| Compound | Space group | Case | Theory | Result |
|---|---|---|---|---|
| cubic TiRu3 | Pm-3m | - | PBEsol+DMFT | largest persistent d-electron local moment in the paramagnet 0.157 μB; largest instantaneous d-shell moment m_inst 1.562 μB; quasiparticle mass renormalization 1.225 |
| tetragonal Ti2MnCdC | I4/mmm | at the lattice parameters of Sc2MnCdC | PBEsol+DMFT | largest persistent d-electron local moment in the paramagnet 2.617 μB; largest instantaneous d-shell moment m_inst 3.078 μB |
| monoclinic copper sulphate | C2/c | - | PBEsol+DMFT | largest persistent d-electron local moment in the paramagnet 0.871 μB; largest instantaneous d-shell moment m_inst 0.943 μB |
| MnCo2Al5 | I4/mmm | - | PBEsol+DMFT | largest persistent d-electron local moment in the paramagnet 1.968 μB; largest instantaneous d-shell moment m_inst 2.564 μB |
| orthorhombic SrCu2O3 | Pmmn | +1.6% biaxial (010) strain at constant perpendicular cell length | PBEsol+DMFT | largest persistent d-electron local moment in the paramagnet 0.798 μB; largest instantaneous d-shell moment m_inst 0.922 μB |
| Mn2CrSiS6 | R3 | - | PBEsol+DMFT | largest persistent d-electron local moment in the paramagnet 4.148 μB; largest instantaneous d-shell moment m_inst 4.240 μB |
| cubic ZrRuCoGe | P-43m | - | PBEsol+DMFT | largest persistent d-electron local moment in the paramagnet 0.599 μB; largest instantaneous d-shell moment m_inst 1.476 μB; quasiparticle mass renormalization 1.840 |
| orthorhombic niobium monoarsenide | Cmcm | - | PBEsol+DMFT | largest persistent d-electron local moment in the paramagnet 0.068 μB; largest instantaneous d-shell moment m_inst 1.731 μB; quasiparticle mass renormalization 1.092 |
| monoclinic CuPtCo2O4 | P2/c | at 4 GPa | PBEsol+DMFT | largest persistent d-electron local moment in the paramagnet 0.028 μB; largest instantaneous d-shell moment m_inst 1.043 μB; quasiparticle mass renormalization 1.030 |
| cubic VAu3 | Pm-3m | - | PBEsol+DMFT | largest persistent d-electron local moment in the paramagnet 3.336 μB; largest instantaneous d-shell moment m_inst 3.489 μB |
| trigonal CoAu5In2Bi2 | P3m1 | at 1 GPa | PBEsol+DMFT | largest persistent d-electron local moment in the paramagnet 0.402 μB; largest instantaneous d-shell moment m_inst 1.445 μB; quasiparticle mass renormalization 1.325 |
| Mn2Mo3Pt2Ni3 | P4/mmm | -1% biaxial strain in the (110) plane | PBEsol+DMFT | largest persistent d-electron local moment in the paramagnet 3.526 μB; largest instantaneous d-shell moment m_inst 3.690 μB |
| Fe6CoSi | P4/mmm | +1.5% biaxial strain in the (110) plane | PBEsol+DMFT | largest persistent d-electron local moment in the paramagnet 2.120 μB; largest instantaneous d-shell moment m_inst 2.470 μB |
| trigonal ZrMo4Se10 | P-3m1 | - | PBEsol+DMFT | largest persistent d-electron local moment in the paramagnet 0.178 μB; largest instantaneous d-shell moment m_inst 1.834 μB; quasiparticle mass renormalization 1.125 |
| Pt5Ni4Co | P4/mmm | - | PBEsol+DMFT | largest persistent d-electron local moment in the paramagnet 1.225 μB; largest instantaneous d-shell moment m_inst 1.774 μB; quasiparticle mass renormalization 1.916 |
| rhombohedral CoAg | R-3m | - | PBEsol+DMFT | largest persistent d-electron local moment in the paramagnet 1.472 μB; largest instantaneous d-shell moment m_inst 1.812 μB; quasiparticle mass renormalization 5.716 |
| tetragonal Ti3P | I-4 | - | PBEsol+DMFT | largest persistent d-electron local moment in the paramagnet 0.121 μB; largest instantaneous d-shell moment m_inst 1.653 μB; quasiparticle mass renormalization 1.178 |
| LaLuCu2O5 | Cm | +3.6% uniaxial strain along [010], other dimensions held | PBEsol+DMFT | largest persistent d-electron local moment in the paramagnet 0.410 μB; largest instantaneous d-shell moment m_inst 0.914 μB; quasiparticle mass renormalization 1.875 |
| trigonal La3TiAl2O9 | P-3m1 | at 6 GPa | PBEsol+DMFT | largest persistent d-electron local moment in the paramagnet 0.893 μB; largest instantaneous d-shell moment m_inst 1.363 μB |
| tetragonal CoNi2Pd | P4/mmm | -1% biaxial strain parallel to (001) | PBEsol+DMFT | largest persistent d-electron local moment in the paramagnet 1.318 μB; largest instantaneous d-shell moment m_inst 1.778 μB; quasiparticle mass renormalization 2.794 |
| TaNbWMo | P4/nmm | - | PBEsol+DMFT | largest persistent d-electron local moment in the paramagnet 0.079 μB; largest instantaneous d-shell moment m_inst 1.737 μB; quasiparticle mass renormalization 1.045 |
| MgMnRu2 | R-3m | - | PBEsol+DMFT | largest persistent d-electron local moment in the paramagnet 2.703 μB; largest instantaneous d-shell moment m_inst 3.091 μB |
| trigonal MgLuNi2P2 | P-3m1 | at the lattice parameters of MgLaNi2P2 | PBEsol+DMFT | largest persistent d-electron local moment in the paramagnet 0.081 μB; largest instantaneous d-shell moment m_inst 0.949 μB; quasiparticle mass renormalization 1.264 |
| tetragonal Fe2Co2Al3Si | P4/mmm | P4/mmm ordering, 17% unlike pairs | PBEsol+DMFT | largest persistent d-electron local moment in the paramagnet 0.415 μB; largest instantaneous d-shell moment m_inst 1.658 μB; quasiparticle mass renormalization 1.534 |